Formula & Symmetry & Theory & Remark & Bulk modulus B [GPa] \\
\hline
AlB$_2$SbAs$_2$ & Cm & PET-OMAD-S (machine-learned potential) & doubtful: it relaxed to a cell whose proportions differ from the given one's by over 8% & 94 \\
Ta$_2$NbWC$_4$ & R3m & PET-OMAD-S (machine-learned potential) & - & 310 \\
Mo5Ag & C2/m & EAM (force field) & - & 195 \\
Ta$_3$Te$_5$Se & Cm & r2SCAN+D3(BJ) & - & 40 \\
RhPdAs & P-62m & MACE-MPA-0 (machine-learned potential) & - & 185 \\
MgLaCd & Cmcm & PET-OMat-S (machine-learned potential) & - & 36 \\
Zr$_4$Cu$_4$SiGe$_3$As$_4$ & I$\bar{4}$2m & PET-OMat-S (machine-learned potential) & - & 118 \\
ZrFe$_4$Si$_2$ & P4$_2$/mnm & DFT (PBEsol) & - & 219 \\